aqueous [Cu(C3H3O4)(H2O)4]⁺ ion, square pyramidal, doublet, ligand bound by 1 carboxyl O, protonated at carboxyl O; ligand, in any protonation state: malonate | ωB97M-V/SMD//B3LYP-D4 with no outer waters | Wiberg bond order from Cu to the ligand's carboxyl O: 0.25 | lowest Wiberg bond order from Cu to water: 0.07 | highest Wiberg bond order from Cu to water: 0.20